DFT results

Q: What does DFT-PBE give for Br substituting for S (next to 3 Re) in MoRe3S4Te4 (space group R3m) (1 in 8) (remark: doubtful: it includes the strain energy of another functional's geometry)?
A: The substitutional energy is 1.7 eV.

Task: estimate the LAK result for N substituting for C (next to 4 Si) in WSiC2 (space group P3m1) (1 in 16) (remark: doubtful: it includes the strain energy of another functional's geometry).
Answer: substitutional energy -1.2 eV